Relaxed structures from a DFT study of a Si dangling bond (backed by three Si, a centre of the Pb family) near the interface of SiO2 on Si0.75Ge0.25(110) strained to Si

They can include metastable forms and reference structures, such as a clean host or a free molecule. Learned potentials proposed many of the starting structures, and made any amorphous part.

A reaction's end (Ge24H6O73Si128, charge +1, net moment 1 μB), relaxed in r2SCAN:
231
Lattice="10.8886 0 0 0 11.5491 0 -0.1192 0.8476 31.2664" pbc="T T T"
Si 1.509 4.104 0.542
Si 1.491 0.328 0.609
Si 7.931 2.165 0.626
Si 7.967 6.082 0.625
Si 1.464 7.906 0.647
Si 2.862 6.044 0.673
Si 2.724 9.888 0.694
Si 6.632 0.218 0.845
Si 2.897 2.208 0.765
Si 6.682 4.139 0.828
Si 6.714 8.04 0.837
Si 8.075 9.94 0.8
Si 9.495 2.207 2.446
Si 0.018 4.125 2.449
Si 0.004 0.308 2.498
Si 9.496 6.03 2.457
Ge 0.015 7.956 2.565
Si 9.542 9.93 2.614
Si 4.03 6.053 2.706
Si 3.988 9.91 2.683
Si 5.346 0.252 2.775
Si 4.045 2.186 2.78
Ge 5.401 4.127 2.802
Ge 5.394 8 2.787
Si 1.239 0.275 4.532
Si 8.159 2.198 4.454
Si 1.286 4.163 4.48
Si 8.199 6.048 4.484
Si 6.785 0.293 4.607
Ge 2.612 2.203 4.636
Si 6.856 4.133 4.649
Si 2.667 6.051 4.595
Si 1.299 7.948 4.601
Ge 2.643 9.906 4.625
Ge 8.183 9.908 4.592
Si 6.824 7.951 4.662
Si 10.849 0.248 6.497
Si 5.456 0.261 6.549
Ge 9.466 2.173 6.467
Si 5.468 4.147 6.545
Ge -0.022 4.154 6.482
Si 4.081 6.046 6.494
Si 9.497 6.091 6.454
Si 10.861 7.983 6.54
Ge 4.076 2.211 6.579
Si 5.432 7.975 6.56
Si 4.081 9.902 6.551
Si 9.511 9.893 6.568
Ge 8.123 6.065 8.412
Ge 1.344 0.271 8.457
Si 6.791 0.269 8.478
Si 2.699 2.224 8.518
Si 8.126 2.192 8.455
Si 1.333 4.11 8.466
Si 6.776 4.105 8.48
Ge 2.715 6.053 8.462
Si 1.337 7.999 8.465
Si 6.75 8.008 8.512
Si 2.736 9.877 8.49
Si 8.145 9.901 8.486
Si 9.489 2.19 10.38
Si -0.013 4.089 10.396
Ge 5.416 4.126 10.447
Si 4.077 6.089 10.416
Ge 9.544 6.064 10.386
Si 0.019 8.02 10.422
Si 9.514 9.902 10.401
Si -0.034 11.821 10.424
Ge 5.402 11.819 10.431
Si 4.011 2.206 10.451
Si 5.432 7.988 10.466
Si 4.039 9.863 10.455
Si 8.131 2.192 12.309
Si 1.32 4.104 12.337
Ge 2.682 6.064 12.344
Si 1.353 11.8 12.338
Si 2.678 2.189 12.383
Si 6.782 4.099 12.4
Ge 8.135 6.056 12.375
Si 1.311 8.023 12.398
Si 6.747 7.995 12.424
Si 2.716 9.898 12.407
Ge 8.157 9.906 12.37
Si 6.77 11.84 12.386
Ge 9.547 2.203 14.219
Si 4.062 2.169 14.289
Si 5.43 4.064 14.331
Si 0.006 4.154 14.28
Ge 4.114 6.074 14.326
Si 9.525 6.068 14.302
Si -0.049 7.996 14.331
Ge 0.034 11.769 14.327
Si 5.424 11.826 14.32
Si 5.432 8.041 14.388
Si 4.034 9.923 14.385
Si 9.469 9.881 14.36
Si 1.438 4.087 16.146
Si 6.842 4.042 16.203
Si 2.644 6.059 16.191
Ge 8.098 6.058 16.218
Ge 8.274 2.142 16.261
Si 2.777 2.169 16.255
Si 8.083 9.908 16.269
Si 1.352 11.846 16.328
Si 6.759 11.835 16.252
Ge 1.258 8.017 16.351
Si 6.695 8.017 16.384
Si 2.719 9.932 16.376
H 4.989 5.25 18.049
Si 0.203 4.188 18.077
Si 9.525 5.928 18.08
Si 4.036 2.16 18.237
Si 9.716 2.3 18.188
Si 5.633 3.796 18.194
Si 3.817 6.317 18.159
Si 9.406 9.97 18.184
Si 5.457 11.844 18.226
Si 10.656 7.973 18.273
Si -0.01 11.79 18.266
Si 5.317 8.065 18.381
Si 3.998 10.043 18.391
O 8.708 2.713 19.426
O 8.6 5.47 19.374
O 1.073 4.328 19.488
O 6.446 11.776 19.536
O 6.445 3.974 19.59
O 3.12 5.974 19.569
O 8.511 10.116 19.562
O 0.878 11.572 19.632
O 6.078 7.665 19.798
O 3.151 10.291 19.785
Si 8.027 4.077 19.974
Si 1.915 5.325 20.453
Si 7.419 10.881 20.474
Si 0.289 7.93 20.553
Si 1.79 10.655 20.61
O 1.019 6.543 21.008
O 1.109 9.248 21.013
H 9.856 7.968 21.204
Si 6.101 8.197 21.335
O 6.616 9.732 21.279
O 8.29 4.107 21.531
O 8.089 11.901 21.524
O 2.54 4.516 21.676
O 4.621 8.211 22.001
O 1.973 11.475 21.971
O 7.003 7.226 22.282
O 3.128 2.107 22.592
O 4.984 3.993 22.59
Si 3.391 3.693 22.757
Si 7.721 0.843 23.026
O 6.632 2.026 23.025
Si 8.751 4.606 22.984
O 9.197 6.171 23.01
Si 2.113 0.993 23.18
O 10.001 3.733 23.478
Si 8.112 7.286 23.488
Si 6.107 3.424 23.63
Si 4.445 8.34 23.614
O 0.741 1.709 23.651
O 8.424 8.88 23.655
O 9.066 1.282 23.773
O 7.033 11.171 23.793
O 7.393 4.385 23.855
O 3.208 9.288 23.982
Si 10.24 2.297 24.198
O 4.124 6.865 24.22
O 5.83 8.927 24.231
O 2.954 4.065 24.277
Si 7.235 9.717 24.421
O 2.713 11.784 24.479
O 0.79 10.104 24.814
H 0.344 9.262 24.921
O 7.835 6.859 25.045
Si 2.389 10.273 24.98
O 5.353 3.278 25.063
Si 3.905 3.808 25.578
O 10.14 2.536 25.801
Si 3.618 6.706 25.758
O 2.015 6.968 25.853
O 7.591 9.919 25.982
O 10.299 7.173 26.114
O 9.09 4.891 26.328
O 4.013 5.243 26.326
Si 8.822 6.487 26.283
O 3.259 2.692 26.527
O 2.852 10.015 26.513
H 6.696 12.265 26.488
O 4.386 7.859 26.579
Si 0.812 7.041 26.929
Si 9.469 3.448 26.96
Si 6.769 10.899 27.002
O 5.297 10.299 27.178
Si 4.072 9.282 27.286
O 8.125 2.811 27.613
O 8.147 7.048 27.633
O 1.369 1.316 27.789
O 0.876 5.759 27.881
O 1.013 8.311 27.892
Si 2.645 2.286 27.954
O 10.471 3.592 28.226
O 7.471 10.879 28.458
O 9.859 12.037 28.545
O 2.173 3.634 28.725
O 9.681 9.434 28.707
Si 0.791 4.47 28.828
O 3.855 8.893 28.845
O 3.735 1.488 28.85
O 7.38 4.962 28.919
Si 7.449 3.362 28.981
Si 7.43 6.56 28.99
Si 0.532 12.133 28.958
O 5.926 2.847 29.065
O 5.925 7.161 29.077
Si 0.356 9.191 29.06
O 1.108 10.625 29.13
Si 8.932 10.818 29.094
Si 4.768 7.998 29.847
Si 4.802 2.07 29.914
O 8.304 2.916 30.299
O 8.323 6.989 30.288
O 0.654 1.344 30.388
O 0.548 4.883 30.374
O 0.475 8.52 30.524
O 3.787 6.986 30.651
O 8.872 10.911 30.702
O 5.521 0.911 30.78
H 3.556 10.752 30.827
O 4.004 3.059 30.916
O 5.512 9.011 30.862
H 5.585 5.036 30.982

A reaction's end (Ge24H6O73Si128, charge +1, net moment 1 μB), relaxed in r2SCAN:
231
Lattice="10.8886 0 0 0 11.5491 0 -0.1192 0.8476 31.2664" pbc="T T T"
Si 1.51 4.1 0.54
Si 1.493 0.328 0.61
Si 7.933 2.164 0.627
Si 7.968 6.081 0.628
Si 2.862 6.043 0.67
Si 1.464 7.905 0.65
Si 2.725 9.887 0.698
Si 6.635 0.218 0.849
Si 2.901 2.207 0.766
Si 6.683 4.138 0.83
Si 6.716 8.04 0.838
Si 8.077 9.939 0.8
Si 9.496 2.207 2.448
Si 0.005 0.309 2.499
Si 0.02 4.125 2.45
Si 9.497 6.029 2.46
Ge 0.016 7.956 2.568
Si 9.543 9.93 2.615
Si 4.029 6.053 2.704
Si 3.989 9.91 2.687
Si 5.347 0.252 2.778
Si 4.046 2.186 2.782
Ge 5.401 4.127 2.803
Ge 5.394 8 2.787
Si 1.238 0.276 4.535
Si 8.159 2.199 4.456
Si 1.285 4.164 4.482
Si 8.198 6.048 4.487
Si 6.784 0.294 4.612
Ge 2.612 2.204 4.638
Si 2.667 6.052 4.595
Si 1.299 7.949 4.605
Ge 2.643 9.907 4.629
Ge 8.182 9.909 4.593
Si 6.855 4.134 4.651
Si 6.823 7.952 4.664
Si 10.848 0.25 6.5
Ge 9.465 2.175 6.469
Si 5.467 4.149 6.548
Ge -0.023 4.155 6.485
Si 4.079 6.048 6.496
Si 9.496 6.093 6.457
Si 10.86 7.985 6.543
Si 5.454 0.263 6.555
Ge 4.074 2.213 6.583
Si 5.431 7.977 6.563
Si 4.079 9.904 6.557
Si 9.509 9.895 6.571
Ge 8.121 6.068 8.414
Ge 1.34 0.273 8.462
Si 6.789 0.272 8.484
Si 2.696 2.226 8.523
Si 8.124 2.195 8.456
Si 1.33 4.113 8.47
Si 6.774 4.108 8.484
Ge 2.712 6.056 8.463
Si 1.334 8.002 8.469
Si 6.748 8.013 8.516
Si 2.733 9.88 8.496
Si 8.144 9.904 8.489
Si 9.485 2.193 10.382
Si -0.016 4.092 10.401
Ge 5.41 4.129 10.448
Si 4.077 6.094 10.415
Ge 9.54 6.068 10.389
Si 0.014 8.026 10.426
Si 9.509 9.907 10.406
Si -0.037 11.825 10.431
Ge 5.401 11.821 10.44
Si 4.008 2.207 10.456
Si 5.429 7.994 10.471
Si 4.033 9.868 10.465
Si 8.123 2.198 12.307
Si 1.327 4.116 12.335
Ge 2.682 6.075 12.339
Si 2.678 2.195 12.389
Si 6.77 4.098 12.404
Ge 8.122 6.052 12.37
Si 1.308 8.028 12.4
Si 6.739 7.997 12.433
Si 2.711 9.909 12.42
Ge 8.154 9.905 12.379
Si 1.345 11.812 12.351
Si 6.765 11.839 12.402
Ge 9.546 2.241 14.208
Si 4.056 2.186 14.302
Si 5.426 4.083 14.338
Si 0.024 4.171 14.281
Ge 4.09 6.07 14.33
Si 9.51 6.058 14.291
Si 10.832 7.971 14.328
Ge 0.014 11.789 14.338
Si 5.415 11.841 14.342
Si 5.421 8.033 14.398
Si 4.03 9.92 14.404
Si 9.481 9.874 14.362
Ge 8.274 2.268 16.243
Si 1.437 4.091 16.166
Ge 8.089 6.069 16.209
Si 6.868 11.898 16.201
Si 2.772 2.162 16.27
Si 6.741 4.109 16.276
Si 2.713 6.026 16.261
Ge 1.236 7.922 16.35
Si 2.603 9.877 16.331
Si 8.101 9.918 16.271
Si 1.326 11.857 16.345
Si 6.7 8.037 16.385
H 4.781 10.825 17.806
Si 0.196 4.204 18.105
Si 9.508 5.94 18.084
Si 5.641 0.561 18.176
Si 4.066 2.246 18.231
Si 9.671 2.342 18.201
Si 4.006 5.986 18.207
Si 9.414 9.975 18.188
Si 5.436 4.127 18.264
Si 10.651 7.971 18.282
Si -0.04 11.823 18.281
Si 5.332 7.882 18.378
Si 3.801 9.716 18.363
O 8.564 2.741 19.361
O 8.571 5.499 19.371
O 1.075 4.341 19.506
O 6.358 4.115 19.634
O 3.089 6.037 19.57
O 8.498 10.117 19.556
O 0.874 11.594 19.634
O 6.349 11.659 19.55
O 3.174 10.341 19.729
O 6.111 7.658 19.817
Si 7.945 4.123 19.96
Si 1.923 5.353 20.457
Si 7.406 10.844 20.488
Si 0.304 7.941 20.558
Si 1.803 10.68 20.593
O 1.001 6.548 21.034
O 1.173 9.248 20.975
H 9.885 8.04 21.232
O 6.645 9.698 21.323
Si 6.106 8.17 21.355
O 8.298 4.103 21.506
O 8.05 11.917 21.495
O 2.545 4.537 21.684
O 4.617 8.206 22
O 2.016 11.487 21.952
O 6.987 7.194 22.311
O 3.137 2.124 22.595
O 4.989 4.009 22.597
Si 3.395 3.713 22.761
Si 7.713 0.848 23.012
O 6.619 2.026 23.028
Si 8.759 4.601 22.959
O 9.203 6.167 23.002
Si 2.129 1.001 23.174
O 10.012 3.731 23.456
Si 8.114 7.27 23.497
O 0.745 1.699 23.637
Si 6.111 3.432 23.631
Si 4.44 8.339 23.614
O 9.071 1.285 23.733
O 8.42 8.866 23.654
O 7.408 4.378 23.843
O 7.047 11.168 23.783
O 3.2 9.285 23.977
Si 10.242 2.296 24.178
O 4.125 6.865 24.223
O 5.823 8.935 24.226
O 2.96 4.072 24.285
Si 7.235 9.713 24.415
O 2.722 11.784 24.47
O 0.79 10.115 24.812
H 0.34 9.277 24.945
Si 2.39 10.276 24.977
O 5.364 3.29 25.068
O 7.841 6.846 25.053
Si 3.914 3.813 25.584
O 10.131 2.527 25.782
Si 3.624 6.708 25.763
O 2.021 6.968 25.861
O 7.589 9.918 25.976
O 10.305 7.17 26.116
O 9.1 4.885 26.33
O 4.021 5.247 26.335
Si 8.831 6.479 26.289
H 6.703 0.718 26.477
O 3.27 2.691 26.529
O 2.855 10.016 26.509
O 4.393 7.864 26.576
Si 0.816 7.038 26.934
Si 9.474 3.437 26.953
Si 6.773 10.902 26.996
O 5.298 10.308 27.175
Si 4.076 9.287 27.285
O 8.131 2.806 27.613
O 8.155 7.043 27.638
O 1.378 1.312 27.787
O 0.878 5.754 27.884
O 1.015 8.308 27.898
Si 2.654 2.283 27.954
O 10.484 3.576 28.213
O 7.476 10.883 28.45
O 9.865 12.037 28.543
O 2.181 3.631 28.725
O 9.684 9.435 28.707
Si 0.796 4.461 28.826
O 3.861 8.896 28.843
O 3.741 1.483 28.851
O 7.381 4.958 28.918
Si 7.455 3.359 28.981
Si 7.433 6.556 28.993
Si 0.539 12.132 28.957
O 5.933 2.841 29.066
O 5.929 7.159 29.076
Si 0.357 9.19 29.063
O 1.112 10.623 29.13
Si 8.935 10.821 29.092
Si 4.771 7.998 29.846
Si 4.807 2.067 29.916
O 8.31 2.916 30.3
O 8.324 6.984 30.292
O 0.66 1.343 30.386
O 0.547 4.871 30.372
O 0.472 8.522 30.528
O 3.786 6.988 30.647
O 8.87 10.915 30.7
O 5.525 0.907 30.784
H 3.558 10.749 30.831
O 4.008 3.057 30.917
O 5.515 9.01 30.861
H 5.586 5.036 30.983

A reaction's end (Ge24H6O73Si128, charge +1, net moment 1 μB), relaxed in r2SCAN:
231
Lattice="10.8886 0 0 0 11.5491 0 -0.1192 0.8476 31.2664" pbc="T T T"
Si 1.513 4.103 0.542
Si 1.494 0.328 0.609
Si 7.934 2.164 0.625
Si 7.969 6.081 0.629
Si 1.467 7.905 0.648
Si 2.865 6.043 0.673
Si 2.727 9.888 0.694
Si 6.637 0.217 0.846
Si 2.902 2.208 0.764
Si 6.685 4.138 0.829
Si 6.716 8.039 0.838
Si 8.079 9.938 0.8
Si 9.498 2.207 2.446
Si 0.021 4.125 2.449
Si 0.007 0.309 2.498
Si 9.499 6.029 2.459
Ge 0.018 7.956 2.565
Si 9.545 9.93 2.614
Si 4.032 6.053 2.705
Si 3.99 9.91 2.684
Si 5.349 0.252 2.774
Si 4.048 2.185 2.779
Ge 5.403 4.127 2.802
Ge 5.396 8.001 2.787
Si 1.239 0.276 4.532
Si 8.16 2.199 4.454
Si 1.287 4.164 4.48
Si 8.2 6.049 4.484
Si 6.786 0.294 4.607
Ge 2.613 2.204 4.634
Si 6.857 4.133 4.649
Si 2.668 6.051 4.594
Si 1.301 7.949 4.602
Ge 2.644 9.907 4.625
Ge 8.185 9.909 4.591
Si 6.825 7.952 4.662
Si 5.456 0.263 6.548
Si 10.847 0.251 6.496
Ge 9.465 2.175 6.468
Si 5.469 4.148 6.545
Ge -0.023 4.155 6.48
Si 4.082 6.047 6.492
Si 9.497 6.093 6.454
Si 10.861 7.985 6.539
Ge 4.076 2.212 6.577
Si 5.432 7.977 6.558
Si 4.08 9.904 6.551
Si 9.511 9.895 6.568
Ge 8.121 6.068 8.41
Ge 1.341 0.274 8.456
Si 6.79 0.271 8.477
Si 2.698 2.226 8.515
Si 8.124 2.195 8.457
Si 1.333 4.113 8.463
Si 6.774 4.107 8.483
Ge 2.716 6.055 8.457
Si 1.337 7.999 8.464
Si 6.747 8.012 8.512
Si 2.733 9.881 8.487
Si 8.143 9.903 8.485
Si 4.011 2.209 10.448
Si 9.487 2.193 10.384
Si -0.015 4.091 10.391
Ge 5.412 4.132 10.448
Si 4.075 6.093 10.413
Ge 9.54 6.067 10.385
Si 0.018 8.021 10.418
Si 9.516 9.9 10.397
Si -0.039 11.824 10.422
Ge 5.403 11.82 10.431
Si 5.423 7.998 10.463
Si 4.03 9.871 10.455
Si 8.127 2.201 12.312
Si 1.328 4.114 12.326
Ge 2.677 6.079 12.336
Si 1.341 11.805 12.341
Si 2.67 2.185 12.375
Si 6.771 4.102 12.408
Ge 8.112 6.069 12.361
Si 1.304 8.03 12.397
Si 6.731 8.008 12.422
Si 2.71 9.904 12.41
Ge 8.17 9.898 12.37
Si 6.79 11.83 12.375
Si 4.107 2.137 14.236
Si -0.054 4.182 14.217
Ge 9.499 2.219 14.256
Si 5.425 4.073 14.344
Ge 4.095 6.068 14.316
Si 9.494 6.106 14.289
Si -0.032 8.003 14.345
Ge 0.009 11.794 14.325
Si 5.457 11.791 14.308
Si 5.431 8.032 14.396
Si 4.029 9.916 14.385
Si 9.474 9.881 14.372
H 2.399 3.349 16.09
Si 1.238 4.425 16.143
Ge 8.076 6.058 16.204
Si 2.987 1.883 16.278
Ge 8.199 2.195 16.288
Si 6.739 4.09 16.279
Si 2.746 6.157 16.266
Si 8.09 9.906 16.278
Si 1.298 11.834 16.344
Si 6.762 11.823 16.265
Ge 1.277 8.04 16.372
Si 6.692 8.022 16.397
Si 2.724 9.953 16.39
Si 0.162 4.193 18.145
Si 9.494 5.954 18.082
Si 9.647 2.319 18.212
Si 4.018 6.002 18.226
Si 9.414 9.96 18.198
Si 4.18 2.144 18.251
Si 5.429 4.119 18.252
Si 10.673 7.973 18.284
Si -0.04 11.812 18.309
Si 5.482 11.762 18.252
Si 5.303 7.939 18.383
Si 4.004 9.959 18.409
O 8.601 2.772 19.399
O 8.565 5.523 19.375
O 1.067 4.336 19.518
O 6.488 11.719 19.543
O 6.359 4.123 19.615
O 3.082 6.024 19.572
O 8.552 10.08 19.598
O 0.877 11.585 19.649
O 6.109 7.671 19.809
O 3.128 10.25 19.78
Si 7.938 4.145 19.968
Si 1.923 5.35 20.469
Si 7.454 10.846 20.503
Si 0.276 7.925 20.574
Si 1.785 10.645 20.618
O 1.001 6.543 21.045
O 1.073 9.257 21.033
H 9.832 7.959 21.202
Si 6.116 8.181 21.346
O 6.649 9.711 21.32
O 8.259 4.145 21.518
O 8.115 11.886 21.54
O 2.547 4.523 21.685
O 4.632 8.206 22.005
O 1.995 11.468 21.972
O 7.005 7.205 22.3
O 3.131 2.109 22.593
O 4.991 3.987 22.596
Si 3.396 3.695 22.761
Si 7.73 0.833 23.037
O 6.645 2.022 23.024
Si 8.745 4.604 22.975
O 9.206 6.164 23.029
Si 2.121 0.99 23.18
O 9.992 3.711 23.444
Si 8.116 7.278 23.501
O 0.743 1.7 23.645
Si 6.114 3.416 23.634
Si 4.451 8.335 23.616
O 8.428 8.873 23.662
O 9.07 1.264 23.797
O 7.031 11.166 23.8
O 7.399 4.376 23.865
O 3.214 9.285 23.981
Si 10.243 2.292 24.192
O 4.128 6.861 24.222
O 5.833 8.921 24.241
O 2.961 4.061 24.283
Si 7.238 9.71 24.426
O 2.719 11.782 24.481
O 0.796 10.1 24.812
H 0.353 9.253 24.905
Si 2.395 10.27 24.978
O 5.359 3.267 25.067
O 7.835 6.857 25.058
Si 3.914 3.804 25.581
O 10.154 2.549 25.794
Si 3.625 6.701 25.761
O 2.022 6.962 25.858
O 7.595 9.915 25.987
O 10.305 7.175 26.118
O 9.098 4.894 26.335
O 4.024 5.239 26.329
Si 8.829 6.488 26.29
O 3.265 2.689 26.532
O 2.857 10.011 26.512
H 6.703 12.263 26.493
O 4.391 7.854 26.583
Si 0.818 7.04 26.932
Si 9.477 3.449 26.959
Si 6.774 10.895 27.005
O 5.301 10.297 27.181
Si 4.077 9.279 27.286
O 8.133 2.81 27.611
O 8.157 7.049 27.642
O 1.373 1.315 27.791
O 0.879 5.758 27.886
O 1.021 8.309 27.896
Si 2.649 2.284 27.957
O 10.477 3.587 28.227
O 7.474 10.875 28.463
O 9.862 12.035 28.546
O 2.178 3.633 28.729
O 9.687 9.432 28.708
Si 0.795 4.467 28.83
O 3.859 8.891 28.846
O 3.737 1.485 28.854
O 7.382 4.959 28.921
Si 7.455 3.36 28.979
Si 7.435 6.558 28.994
Si 0.536 12.132 28.96
O 5.933 2.842 29.064
O 5.931 7.159 29.081
Si 0.361 9.19 29.061
O 1.113 10.625 29.133
Si 8.936 10.816 29.096
Si 4.772 7.996 29.848
Si 4.808 2.068 29.914
O 8.309 2.915 30.299
O 8.327 6.985 30.294
O 0.656 1.343 30.389
O 0.55 4.88 30.376
O 0.478 8.519 30.526
O 3.79 6.984 30.651
O 8.877 10.908 30.704
O 5.526 0.908 30.781
H 3.56 10.751 30.828
O 4.012 3.059 30.918
O 5.514 9.01 30.864
H 5.587 5.037 30.983

A reaction's end (Ge24H6O73Si128, charge +1, net moment 1 μB), relaxed in r2SCAN:
231
Lattice="10.8886 0 0 0 11.5491 0 -0.1192 0.8476 31.2664" pbc="T T T"
Si 1.509 4.1 0.531
Si 1.495 0.328 0.602
Si 7.936 2.162 0.619
Si 7.97 6.082 0.62
Si 1.465 7.904 0.64
Si 2.866 6.039 0.667
Si 2.729 9.885 0.69
Si 6.631 0.219 0.842
Si 2.904 2.207 0.759
Si 6.686 4.139 0.824
Si 6.713 8.042 0.831
Si 8.078 9.94 0.792
Si 9.496 2.206 2.443
Si 0.023 4.121 2.443
Si 0.009 0.304 2.494
Si 9.497 6.029 2.455
Ge 0.02 7.952 2.561
Si 9.541 9.929 2.61
Si 4.03 6.053 2.702
Si 3.987 9.91 2.681
Si 5.349 0.248 2.774
Si 4.045 2.187 2.778
Ge 5.408 4.122 2.798
Ge 5.399 7.996 2.786
Si 1.238 0.276 4.53
Si 8.164 2.192 4.451
Si 1.284 4.165 4.477
Si 8.204 6.043 4.482
Si 6.783 0.294 4.608
Ge 2.617 2.198 4.638
Si 2.672 6.047 4.593
Si 1.297 7.949 4.601
Ge 2.649 9.899 4.628
Ge 8.189 9.903 4.591
Si 6.856 4.134 4.652
Si 6.823 7.952 4.665
Si 10.854 0.241 6.501
Ge 9.464 2.175 6.469
Ge -0.017 4.146 6.485
Si 5.471 4.143 6.549
Si 4.077 6.047 6.499
Si 9.495 6.093 6.457
Si -0.023 7.977 6.544
Si 5.46 0.256 6.553
Ge 4.073 2.212 6.585
Si 5.436 7.969 6.566
Si 4.079 9.904 6.558
Si 9.509 9.894 6.573
Ge 8.128 6.058 8.418
Ge 1.339 0.274 8.467
Si 6.787 0.27 8.485
Si 2.704 2.217 8.528
Si 8.13 2.186 8.462
Si 1.33 4.113 8.475
Si 6.772 4.106 8.488
Ge 2.719 6.048 8.469
Si 1.333 8.001 8.477
Si 6.747 8.011 8.522
Si 2.738 9.872 8.498
Si 8.149 9.895 8.495
Si 9.486 2.191 10.392
Si -0.011 4.083 10.408
Si 4.073 6.089 10.43
Ge 9.539 6.066 10.4
Si 0.018 8.016 10.435
Si 9.509 9.904 10.416
Si -0.033 11.817 10.439
Ge 5.409 11.811 10.445
Si 4.009 2.206 10.466
Ge 5.42 4.12 10.457
Si 5.432 7.984 10.478
Si 4.03 9.869 10.47
Si 8.135 2.191 12.324
Si 2.681 2.185 12.399
Si 1.316 4.105 12.353
Si 6.779 4.099 12.417
Ge 2.68 6.061 12.356
Ge 8.136 6.051 12.387
Si 1.306 8.022 12.413
Si 6.741 7.997 12.438
Si 2.708 9.898 12.424
Ge 8.162 9.898 12.391
Si 1.34 11.81 12.364
Si 6.772 11.84 12.405
Si 4.053 2.175 14.312
Ge 9.516 2.221 14.259
Si 5.426 4.071 14.339
Si 0.009 4.151 14.301
Ge 4.098 6.069 14.339
Si 9.526 6.067 14.315
Si 5.419 11.824 14.33
Si -0.026 7.979 14.362
Si 5.428 8.031 14.401
Si 4.029 9.922 14.397
Si 9.483 9.869 14.383
Ge 0.016 11.781 14.356
Si 1.453 4.102 16.162
Ge 8.079 6.053 16.206
Si 2.776 2.168 16.272
Ge 8.202 2.193 16.28
Si 6.736 4.094 16.279
Si 2.726 6.035 16.272
Si 8.08 9.908 16.27
Si 6.755 11.83 16.261
Si 1.35 11.851 16.345
Ge 1.303 7.976 16.376
Si 6.692 8.02 16.396
Si 2.71 9.923 16.386
Si 0.188 4.196 18.085
Si 9.516 5.943 18.067
Si 4.109 2.18 18.226
Si 9.664 2.328 18.194
Si 4.03 5.994 18.215
Si 9.409 9.97 18.184
Si 5.454 11.799 18.222
Si 5.437 4.11 18.253
Si 10.665 7.975 18.266
Si -0.035 11.812 18.277
Si 5.29 7.946 18.377
Si 4.004 9.975 18.391
H 3.18 2.162 19.396
O 8.617 2.756 19.393
O 8.59 5.508 19.363
O 1.047 4.341 19.498
O 6.445 11.744 19.534
O 6.379 4.111 19.611
O 3.09 6.004 19.564
O 8.521 10.101 19.568
O 0.859 11.584 19.637
O 6.105 7.679 19.801
O 3.128 10.274 19.764
Si 7.959 4.133 19.953
Si 1.911 5.343 20.444
Si 7.426 10.868 20.474
Si 0.279 7.929 20.553
Si 1.779 10.652 20.598
O 1.004 6.548 21.025
O 1.084 9.257 21.017
H 9.841 7.97 21.195
Si 6.108 8.198 21.332
O 6.638 9.728 21.307
O 8.279 4.136 21.508
O 8.095 11.901 21.517
O 2.521 4.517 21.675
O 4.625 8.221 21.997
O 1.985 11.474 21.959
O 6.992 7.223 22.297
O 3.129 2.111 22.595
O 4.975 4.002 22.585
Si 3.381 3.701 22.746
Si 7.718 0.848 23.012
O 6.628 2.032 23.008
Si 8.745 4.614 22.961
O 9.198 6.177 23.019
Si 2.112 0.992 23.167
O 9.994 3.736 23.456
Si 8.108 7.288 23.49
O 0.736 1.706 23.636
Si 6.105 3.43 23.613
Si 4.446 8.346 23.606
O 8.421 8.883 23.662
O 9.058 1.289 23.771
O 7.393 4.387 23.844
O 7.032 11.183 23.793
O 3.199 9.283 23.979
Si 10.237 2.303 24.177
O 4.132 6.87 24.217
O 5.82 8.942 24.239
O 2.951 4.07 24.273
Si 7.23 9.726 24.415
O 2.704 11.784 24.475
H 0.356 9.239 24.839
O 0.785 10.096 24.827
Si 2.385 10.273 24.972
O 5.357 3.281 25.053
O 7.83 6.863 25.05
Si 3.91 3.812 25.564
O 10.147 2.544 25.785
Si 3.625 6.707 25.751
O 2.02 6.969 25.85
O 7.585 9.93 25.98
O 10.302 7.172 26.112
O 9.089 4.895 26.331
O 4.018 5.244 26.322
Si 8.823 6.489 26.277
H 6.676 0.723 26.491
O 3.269 2.696 26.524
O 2.857 10.02 26.508
O 4.386 7.856 26.584
Si 9.475 3.448 26.945
Si 0.816 7.043 26.921
Si 6.764 10.904 26.999
O 5.299 10.295 27.202
Si 4.07 9.281 27.282
O 8.134 2.811 27.609
O 8.155 7.049 27.634
O 1.378 1.315 27.786
Si 2.653 2.289 27.945
O 0.882 5.764 27.882
O 1.015 8.312 27.89
O 10.478 3.589 28.214
O 7.475 10.892 28.455
O 9.867 12.04 28.541
O 2.178 3.633 28.725
O 9.683 9.437 28.711
O 3.739 1.49 28.848
Si 0.796 4.469 28.817
O 3.848 8.888 28.844
O 7.387 4.962 28.93
Si 7.461 3.362 28.975
Si 7.436 6.561 28.985
Si 0.54 12.133 28.952
O 5.939 2.845 29.069
O 5.93 7.158 29.079
Si 0.358 9.191 29.053
O 1.112 10.625 29.134
Si 8.935 10.825 29.087
Si 4.768 7.995 29.838
Si 4.808 2.07 29.908
O 8.314 2.914 30.297
O 8.325 6.994 30.288
O 0.659 1.343 30.385
O 0.549 4.876 30.368
O 0.478 8.518 30.52
O 3.791 6.981 30.649
O 8.873 10.921 30.698
O 5.521 0.908 30.78
H 3.564 10.753 30.825
O 4.014 3.06 30.917
O 5.509 9.008 30.861
H 5.586 5.032 30.98
